compound & system & method & remark & +2/0 CTL referenced to the 4H-SiC VBM [eV] \\
\hline
an O vacancy near the interface of SiO2 on 4H-SiC(11-20) & 4.0 Å into the amorphous SiO2 from interface 2, at a site bonded to 2 Si & r²SCAN & one site in one model; not converged with the cell's size; the same calculation in HSE06 missed its lab check & 0.28 \\